Computed values

- Na2BaGeTe4 in I-42m: r2SCAN+rVV10 V_zz(Na) -0.64 ×10²¹ V/m², asymmetry parameter of the electric field gradient at Na 0.31, magnitude of C_Q(Na) 1.62 MHz, highest ν_NQR(Na) 0.824 MHz, V_zz(Ba) -5.51 ×10²¹ V/m², asymmetry parameter of the electric field gradient at Ba 0.00
- GaSnAsO6 in P-31c: r²SCAN V_zz(As) 0.90 ×10²¹ V/m², asymmetry parameter of the electric field gradient at As 0.00, magnitude of C_Q(As) 6.73 MHz, highest ν_NQR(As) 3.37 MHz, V_zz(O) -12.5 ×10²¹ V/m², asymmetry parameter of the electric field gradient at O 0.79
- Ca3SiH2 in Cmcm: r²SCAN V_zz(Si) -2.01 ×10²¹ V/m², asymmetry parameter of the electric field gradient at Si 0.18, V_zz(H) -0.062 ×10²¹ V/m², asymmetry parameter of the electric field gradient at H 0.03, magnitude of C_Q(H) 0.0043 MHz, highest ν_NQR(H) 0.0033 MHz
- C2H2BrN3 in Pbca: r2SCAN+rVV10 V_zz(Br) 79.7 ×10²¹ V/m², asymmetry parameter of the electric field gradient at Br 0.06, magnitude of C_Q(Br) 595 MHz, highest ν_NQR(Br) 298 MHz
- NaLi2I2Br in Cmc21: r2SCAN+rVV10 V_zz(Br) 1.78 ×10²¹ V/m², asymmetry parameter of the electric field gradient at Br 0.84, magnitude of C_Q(Br) 13.3 MHz, highest ν_NQR(Br) 7.39 MHz
- Y4C2BiSb in P-6m2: r²SCAN V_zz(Sb) -33.7 ×10²¹ V/m², asymmetry parameter of the electric field gradient at Sb 0.00, magnitude of C_Q(Sb) 442 MHz, highest ν_NQR(Sb) 133 MHz
- NaTl2CrBr6 in P2_1/c: r2SCAN+U+rVV10 V_zz(Cr) -0.122 ×10²¹ V/m², asymmetry parameter of the electric field gradient at Cr 0.38, magnitude of C_Q(Cr) 0.442 MHz, highest ν_NQR(Cr) 0.226 MHz
- Sr2LaNpO6 in P2_1/c: r2SCAN+U V_zz(Sr) -6.33 ×10²¹ V/m², asymmetry parameter of the electric field gradient at Sr 0.55, magnitude of C_Q(Sr) 46.7 MHz, highest ν_NQR(Sr) 7.59 MHz, V_zz(La) 6.95 ×10²¹ V/m², asymmetry parameter of the electric field gradient at La 0.80
- Cu2Fe2Br7 in C2/c: r2SCAN+U+rVV10 V_zz(Cu) 8.80 ×10²¹ V/m², asymmetry parameter of the electric field gradient at Cu 0.47, magnitude of C_Q(Cu) 46.8 MHz, highest ν_NQR(Cu) 24.2 MHz, V_zz(Fe) 15.3 ×10²¹ V/m², asymmetry parameter of the electric field gradient at Fe 0.43
- K2InTe2 in Cmc21: r2SCAN+rVV10 V_zz(In) 6.02 ×10²¹ V/m², asymmetry parameter of the electric field gradient at In 0.12, magnitude of C_Q(In) 112 MHz, highest ν_NQR(In) 18.7 MHz
- Sr3Co2O5Cl2 in Imm2: r2SCAN+U V_zz(Co) 14.6 ×10²¹ V/m², asymmetry parameter of the electric field gradient at Co 0.30, magnitude of C_Q(Co) 149 MHz, highest ν_NQR(Co) 31.6 MHz, V_zz(Cl) -1.70 ×10²¹ V/m², asymmetry parameter of the electric field gradient at Cl 0.09
- Ca5Te4Se in Immm: r2SCAN+rVV10 V_zz(Se) -2.67 ×10²¹ V/m², asymmetry parameter of the electric field gradient at Se 0.11